Simulation summary

1. Sr2Ni4Mg5Zn (space group Cmmm, #65): PBEsol ΔE_f -0.1 eV atom⁻¹
2. Ti2Pd5 (space group C2/c), (001) surface, 10.6 Å film: PBEsol WF 4.2 eV
3. Sc4Zn (space group I4/mmm, #139), (101) face, thickness t = 9.6 Å: PBEsol WF 3.2 eV
4. CsI2Br (space group Pnma, #62), (010) face, thickness t = 13.1 Å: r²SCAN EA 3.8 eV
5. Ga3N2P (space group I-4m2, #119), neutral Vac_Ga defect (next to 2 N and 2 P), supercell size: 30 atoms: r²SCAN average outward displacement of the defect's nearest neighbors -0.155 Å, largest displacement magnitude among host-lattice atoms 0.598 Å
6. Ti6RhCu (space group I4/mmm, #139), (100) face, thickness t = 10.6 Å: HISS computed bandgap energy 0.0 eV
7. K2Li3Br5 (space group C2/m, #12), (010) face, thickness t = 6.3 Å: HSE06 ionization potential (IP) 6.6 eV
8. W2Mo3 (space group I4/mmm, #139), (110) face, thickness t = 8.9 Å: HSE06 mean density of states in a window of roughly ±0.2 eV centred on E_F 0.575 states/eV per atom
9. Ba2MnZn2As2O2 (space group I4/mmm), neutral As vacancy, 36-atom cell: LDA mean density of states in a window of roughly ±0.4 eV centred on E_F 0.237 states/eV per atom, net spin magnetic moment per cell 17.61 μB, largest atomic spin magnetic moment 4.143 μB
10. Y4Sb3Bi (space group Pm-3m), neutral Sb-on-Bi antisite, 32-atom cell, from the pure elements: SevenNet-l3i5+D3(BJ) (machine-learned potential) formation enthalpy -0.6 eV
11. LaScP (space group I4/mmm, #139), (100) face, thickness t = 4.2 Å: r²SCAN mean density of states in a window of roughly ±0.2 eV centred on E_F 1.419 states/eV per atom
12. Ba10Sr5O13Br2 (space group C2/m), close pair: PET-OMat-S (machine-learned potential) pairwise interaction energy ΔE_int (positive = repulsive) 0.407 eV
13. Ta3Nb5N6 (space group Amm2, #38): PBEsol (remark: doubtful: the k-mesh, or the interpolation on it, may be too coarse) cell parameter a 6.169 Å, unit-cell edge length b 6.143 Å, unit-cell parameter c 8.601 Å
14. CaZn3Al (space group I4mm, #107), (100) face, thickness t = 8.3 Å: r²SCAN+D3(BJ) mean density of states in a window of roughly ±0.2 eV centred on E_F 0.454 states/eV per atom
15. AgMnO2 (space group C2/m), (100) surface, 10.7 Å film: r²SCAN+rVV10 (remark: not the ground state) magnetic moment per atom 1.0 μB/atom
16. Ti2Ni3Cu3 (space group R32, #155), (10-10) face, thickness t = 7.8 Å: HSE06 WF 4.3 eV
17. Ba2SrCa (space group F-43m), Cd substituting for Ca, 1 in 8: AM05 mean density of states in a window of roughly ±0.4 eV centred on E_F 1.468 states/eV per atom
18. Sr3Pt7Au2 (space group C2/m, #12), In_Au defect, substituted fraction x = 1/6: PBEsol mean density of states in a window of roughly ±0.4 eV centred on E_F 0.527 states/eV per atom
19. Co2PtNi (space group I4/mmm, #139), (100) face, thickness t = 3.6 Å: LDA+SOC (remark: doubtful: it includes the strain energy of another functional's geometry) surface energy 2.8 J/m²
20. ZnCo11Al6Si12 (space group P31m, #157): LDA mean density of states in a window of roughly ±0.4 eV centred on E_F 0.254 states/eV per atom
21. Y2ScZr3N6 (space group C2/m, #12), (010) face, thickness t = 4.9 Å: r²SCAN surface energy 2.7 J/m²
22. Ti2RhPtAg2Al2 (space group P-4m2, #115): r²SCAN+SOC mean density of states in a window of roughly ±0.4 eV centred on E_F 0.555 states/eV per atom
23. SrCuGa6 (space group P4/mmm, #123), neutral Vac_Ga defect (next to 2 Cu and 3 Ga), supercell size: 32 atoms: r²SCAN+rVV10 mean density of states in a window of roughly ±0.4 eV centred on E_F 0.265 states/eV per atom
24. HfZr2C3 (space group I4/mmm, #139), (001) face, thickness t = 13.9 Å: MS-PBEl (remark: doubtful: it includes the strain energy of another functional's geometry) surface energy 1.5 J/m²